monoclinic GaCrSe3 (No. 12) by PBE → total magnetic moment per atom 0.00 Bohr magnetons per atom
Li6PdBr6Cl2 (I4/mmm) by r2SCAN → total magnetic moment per atom 0.00 Bohr magnetons per atom
orthorhombic RbCrH2O (No. 40) by HSE06 → total magnetic moment per atom 0.00 Bohr magnetons per atom
LiYGa (Immm) by PBE → total magnetic moment per atom 0.00 Bohr magnetons per atom